Calculations on Zr2SrBaSeS5 [P21/m] with r²SCANh, of the electrons alone, at long wavelengths yield a birefringence δ of 0.285 and a refractive index of 2.546.

With DFT (r2SCAN), we obtain for CoFe3Ta2 [P63/mmc] a net magnetic moment μ of 1.4 μB/atom.

Calculations on Mg2LiGeO3N [Pmn21] with a calculation of effective masses (r²SCAN on HSE06's structure, without spin-orbit coupling) yield an electron DOS mass of 0.37 m_e, a hole density-of-states effective mass of 13.23 m_e, a mean hole effective mass m_h* of 7.60 m_e, a minimum interband spacing to the next-higher band over near-edge electron states of 2.95 eV, a lightest principal electron mass of 0.37 m_e and an effective electron mass m_n* in the direction of largest mass of 0.38 m_e.

Calculations on GaInF6 [Fm-3m] with HSEsol yield a computed lowest direct bandgap of 6.69 eV, a computed E_gap with SO coupling of 6.67 eV, a density ρ of 4.10 g/cm3 and a signed distance to the hull of all other phases (positive above) of 13 meV atom⁻¹.

With MPB, on r²SCAN with the gap of HSE06, we obtain for Nb2LaBaO3N3 [P1] (gap: HSE06, wavelength: 2000, height: 400) a minimum pitch between two waveguides at 2000 nm of 1797 nm.

With DFT (r2SCAN), we obtain for Zr4CoNi [I422] a computed E_g of 0.0 eV.

Calculations on Sc5Ge3 [P63/mcm] with phonons alone in r²SCAN, at 300 K yield an electron MFP at 300 K (r²SCAN, incl. SOC correction if any) of 4.5 nm and a phonon-limited electrical resistivity at 300 K of 86.22 μΩ·cm.

With HSE06 with spin-orbit coupling, we obtain for K4Sr3Bi(CO3)4SF3 [Pmm2] an energy gap E_g from the HSE06 hybrid functional with spin–orbit interaction of 1.31 eV, a VBM spin splitting (HSE06) of 187 meV, a coefficient of the k-linear term in the valence-band-edge spin splitting calculated with HSE06 of 2.42 eV Å, a HSE06 Rashba fraction of the VBM spin texture of 52 %, a single-axis spin fraction at the valence band edge in HSE06 of 100 % and a HSE06-calculated overall uniaxial share of spin polarisation at the valence band edge of 100 %.

Calculations on AgGe2P3 [Imm2] with hybrid DFT (HSE06) yield a computed E_g of 0.1 eV.

Calculations on Pd5InAs [P4/mmm] with DFT (r2SCAN) yield a net magnetic moment μ of 0.0 μB/atom.

Experiment gives CdMg (Pmma) a formation enthalpy of -16 kJ/mol for CdMg (B19). With revTPSS, we obtain for B19 CdMg a ΔE_f of -0.1 eV atom⁻¹.

With DFT (r2SCAN), we obtain for Be3Sc4Si5 [P-6m2] (spin-orbit: if heavy) an electrical resistivity of a square nanowire 8 nm wide at 300 K (r2SCAN, with any SOC correction) of 34.3 μΩ·cm.

Calculations on NbAl2LiN4 [P21] with DFT (r2SCAN) yield a shear modulus of elasticity of 76 GPa and an E-modulus of 193 GPa.

Calculations on the (100) surface of rock-salt BaSe [Fm-3m] with r²SCAN+rVV10 yield a specific surface energy of 0.4 J/m2.

With DFT (r2SCAN), we obtain for AuCu9Ca2 [Pmmm] an electrical resistivity at 300 K of 7 μΩ·cm.

Calculations on BiSbCl6 [Pmn21] with DFT (r2SCAN) yield a density ρ of 3.83 g/cm3, a signed distance to the hull of all other phases (positive above) of 16 meV atom⁻¹ and an atomization energy per atom of 2.66 eV atom⁻¹.